{"formula": "MnBiS2Cl", "sg": "Pnma", "xc": "sX-LDA", "remark": "not the ground state", "calculated max. energy gap near EF [eV]": 2.437, "calculated gap between the highest occupied and lowest unoccupied levels [eV]": 2.437, "maximum local spin moment [μ_B]": 4.690}
{"formula": "URuB4(010) slab", "sg": "Cmmm", "case": "film thickness 4.7 Å", "xc": "HSE06", "density of states within about 0.2 eV of the Fermi energy [states/eV per atom]": 0.355}
{"formula": "Fe4PdNi7", "sg": "P-1", "xc": "PBEsol", "heat of formation [eV per atom]": -0.01}
{"formula": "CdSiP2", "sg": "I-42d", "case": "(110) surface, 14.0 Å film", "xc": "PET-OMAD-S (machine-learned potential)", "γ_surf [J/m^2]": 0.81}
{"formula": "Ag2H2F5(010) slab", "sg": "Immm", "case": "film thickness 7.2 Å", "xc": "HSE03", "density of states within about 0.2 eV of the Fermi energy [states/eV per atom]": 0.314}
{"formula": "MgCu5", "sg": "F-43m", "case": "substitutional Pb on the Mg site, site fraction 1/4", "xc": "BLYP", "remark": "doubtful: it includes the strain energy of another functional's geometry", "energy of substitution [eV]": 1.67}
{"formula": "Pd5Cu2Sb", "sg": "Fmmm", "case": "substitutional Zn on the Cu site, site fraction 1/8", "xc": "HSE06", "density of states within about 0.4 eV of the Fermi energy [states/eV per atom]": 0.295}
{"formula": "Ta3W2Mo(110) slab", "sg": "P4/mmm", "case": "film thickness 9.1 Å", "xc": "PBEsol", "density of states within about 0.2 eV of the Fermi energy [states/eV per atom]": 0.865}
{"formula": "InGa2PAs2", "sg": "Cm", "case": "Te substituting for As (next to 3 Ga and 1 In), 1 in 12", "xc": "SOGGA", "remark": "doubtful: it includes the strain energy of another functional's geometry", "energy of substitution [eV]": 0.83}
{"formula": "K2AuCoO4", "sg": "Amm2", "xc": "PBEsol", "heat of formation [eV per atom]": -1.05}
{"formula": "ordered Ta0.125Nb0.875N", "sg": "P-6m2", "xc": "OFR2", "remark": "doubtful: it includes the strain energy of another functional's geometry", "mixing enthalpy with respect to P63/mmc NbN and P63/mmc TaN [meV/atom]": -1.674}
{"formula": "CuGaSn", "sg": "R-3m", "case": "(11-20) surface, 10.7 Å film", "xc": "HSE06", "remark": "doubtful: it includes the strain energy of another functional's geometry", "γ_surf [J/m^2]": 0.67}